Computed values

Within RPBE, O at a vacancy of Pd near Pd on Al's site in cubic PdAl (space group #198) (remark: not checked against measurements) is found to have a formation energy relative to that of interstitial O next to a vacancy of Al of -0.39 eV.